DFT results

ordered Zr0.25Ti0.75O2 (C2/c, No. 15), (110) surface plane
functional: the study of adsorption in HSE06+D4 (starting from r2SCAN's structures)
E_ads of H2O (HSE06+D4): -0.87 eV
E_ads of NH3 (HSE06+D4): -1.17 eV
E_ads(H2O) − E_ads(NH3) (HSE06+D4): 0.30 eV

TcPbO3 (P31c, No. 159), (10-10) surface plane
functional: the study of adsorption in HSE06+D4 (starting from r2SCAN's structures)
E_ads of H2O (HSE06+D4): -0.98 eV

Nb2O5 (C2/c, No. 15), (101) surface plane
functional: the study of adsorption in HSE06+D4 (starting from r2SCAN's structures)
E_ads of H2O (HSE06+D4): -0.98 eV
E_ads of NH3 (HSE06+D4): -1.36 eV
E_ads(H2O) − E_ads(NH3) (HSE06+D4): 0.38 eV

Dy5MoB6O18 (P-1, No. 2), (11-1) surface plane
functional: the study of adsorption in HSE06+D4 (starting from r2SCAN's structures)
E_ads of H2O (HSE06+D4): -1.37 eV